DFT-r2SCAN run on hexagonal Hf6NiSb2 in P-62m finished: calculated SOC-corrected band gap = 0.00 eV
DFT-r2SCAN run on Ca2Pt3CuGe4 in P-4m2 finished: calculated SOC-corrected band gap = 0.00 eV
r2SCAN+U run on rhombohedral TlMn3(CO3)4 in R32 finished: calculated SOC-corrected band gap = 0.00 eV
DFT-r2SCAN run on orthorhombic Ta5NbRu6 in Immm finished: calculated SOC-corrected band gap = 0.00 eV
DFT-r2SCAN run on tetragonal RuPt5 in P4/mmm finished: calculated SOC-corrected band gap = 0.00 eV
DFT-r2SCAN run on rhombohedral Ba2NiPt6Si in R-3m finished: calculated SOC-corrected band gap = 0.00 eV
DFT-HSE06 run on monoclinic ordered Sc2BiAs0.5P0.5 in P2/m finished: calculated SOC-corrected band gap = 0.00 eV
DFT-r2SCAN run on tetragonal ScHfRuAl in P4mm finished: calculated SOC-corrected band gap = 0.00 eV
DFT-r2SCAN run on hexagonal ThAl3 in P63/mmc finished: calculated SOC-corrected band gap = 0.00 eV [measured: band gap = 0 eV (a metal, no gap)]
DFT-r2SCAN run on Th3B2N3 in Cmmm finished: calculated SOC-corrected band gap = 0.00 eV
r2SCAN+rVV10 run on trigonal AsTe2 in P-3m1 finished: calculated SOC-corrected band gap = 0.00 eV
DFT-r2SCAN run on tetragonal VPt6Ga in P4/mmm finished: calculated SOC-corrected band gap = 0.00 eV
DFT-r2SCAN run on Zr4CBi2N in P-3m1 finished: calculated SOC-corrected band gap = 0.00 eV
DFT-r2SCAN run on tetragonal Mn3Rh12Ir in P4/mmm finished: calculated SOC-corrected band gap = 0.00 eV
DFT-r2SCAN run on tetragonal ordered CaPd2Sn1.5Ge0.5 in P-4m2 finished: calculated SOC-corrected band gap = 0.00 eV
DFT-r2SCAN run on rhombohedral Y3Pt2 in R-3 finished: calculated SOC-corrected band gap = 0.00 eV [measured: band gap = 0 eV (a metal, no gap)]
DFT-r2SCAN run on tetragonal MnAu7 in I4/mmm finished: calculated SOC-corrected band gap = 0.00 eV
r2SCAN+rVV10 run on monoclinic Zr3BiTe in P21/m finished: calculated SOC-corrected band gap = 0.00 eV
DFT-HSE06 run on monoclinic ordered Y3SbTe1.5S0.5 in C2/m finished: calculated SOC-corrected band gap = 0.00 eV
DFT-HSE06 run on orthorhombic Mg6SnBi2 in Immm finished: calculated SOC-corrected band gap = 0.00 eV
DFT-r2SCAN run on orthorhombic Pt2InGe in Pmmn finished: calculated SOC-corrected band gap = 0.00 eV
r2SCAN+rVV10 run on triclinic GeVTe3 in P-1 finished: calculated SOC-corrected band gap = 0.00 eV
DFT-r2SCAN run on hexagonal Ta6Ga5 in P63/mmc finished: calculated SOC-corrected band gap = 0.00 eV
DFT-r2SCAN run on RhPtAgSn in F-43m finished: calculated SOC-corrected band gap = 0.00 eV